Calculated properties

Compound; Space group; System; Theory; Bader charge on Bi [e]; Bi magnetic moment [μ_B]; Trace of the relaxation volume tensor [Å3]; Minimum Bi-N distance [Å]; Minimum Bi-V distance [Å]
V2N; P-31m; Bi on V's site; r²SCAN; 0.01; 0; 12.9; 2.25; 2.70